Simulation summary

Within r²SCAN+rVV10, a free-standing (100) film of 6 cation layers cut from monoclinic (P21/c) ZrO2 (with 2 × (O replaced by 2 F) on each face per 28 Å² cell) (remark: the same calculation in HSE06 missed its lab check; the k-mesh can miss a band edge) is found to have an ionisation energy (from the bulk band edge, mean of both faces) of 7.75 eV. Within r²SCAN+rVV10, a free-standing (101) film of 8 cation layers cut from polar orthorhombic (Pca21) HfO2 (polar axis c, with 1 × (F⁻ added on the positive face and O replaced by F on the negative face) per 36 Å² cell) (remark: not checked against measurements; the k-mesh can miss a band edge) is found to have an ionisation energy (polarization's positive face) of 6.89 eV, an ionisation energy (polarization's negative face) of 7.50 eV, an electron affinity (polarization's positive face) of 2.50 eV, an electron affinity (polarization's negative face) of 3.11 eV and a calculated band gap (counting any surface states) of 4.39 eV. Within HSE06 on r²SCAN+rVV10 geometries, a free-standing (011) slab of polar orthorhombic (Pca21) Hf$_{0.5}$Zr$_{0.5}$O$_{2}$ with 8 cation layers (spontaneous polarization along c, Hf/Zr/Hf/Zr plane sequence, 2 OH⁻/37 Å² added to the + face, 2 H⁺/37 Å² to the − face) (remark: not checked against measurements; sensitive to the arrangement of H; the k-mesh can miss a band edge) is found to have an ionisation energy (polarization's positive face) of 6.68 eV, an ionisation energy (polarization's negative face) of 5.77 eV, an electron affinity (polarization's positive face) of 2.07 eV, an electron affinity (polarization's negative face) of 1.16 eV and a calculated band gap (counting any surface states) of 4.61 eV.